crystal  space group  functional  result
Cu2CdCl4  P-42m  strained cells' levels (r2SCAN, without spin-orbit coupling)  electron DP constant 1.9 eV
CuCrVS4  Imma  r2SCAN, from the optical spectrum  ħω_p (Drude) 1.65 eV
TaRu2(0 1 3) slab  Pnma  r2SCAN+rVV10  surface formation energy 3.09 J/m^2
GaSb3O6(0 1 0) slab  Cc  r2SCAN  IP 6.60 eV
jeppeite (potassium hexatitanate)  -  r2SCAN  ΔHf -3.20 eV per atom
La2CoIrO6  P21/c  r2SCAN  volumetric mass density 8.34 g/cm³; ΔE vs. competing phases 27 meV per atom; cohesive energy (E_coh) 6.08 eV per atom; DOS at EF 0.20 per eV per atom
ScPt2In2  P-3m1  r2SCAN+rVV10  ΔHf -0.90 eV per atom
Ca2Al3  R-3m  r2SCAN  cell volume per atom 23.6 Å3/atom